DFT results

Compound & Case & Theory & Mean Bader charge of Mg [e] & Mean Bader charge of Hf [e] & Mean Bader charge of Zr [e] & Mean Bader charge of O [e] \\
\hline
antipolar orthorhombic (Pbca) Hf₀.₅Zr₀.₅O₂ doped with 3.12 cat.% Mg, charge-compensated by oxygen vacancies on 1.56% of the O sites & on a (111) polar-phase template at +2% epitaxial strain, in its own energetically favored orientation, one Zr₁₆Hf₁₅MgO₆₃ quasirandom configuration & r2SCAN+rVV10 & 1.77 & 2.73 & 2.69 & -1.36 \\